{"formula": "LaSm", "sg": "R3̄m", "xc": "PBE", "net spin moment [Bohr magnetons per atom]": 3.30}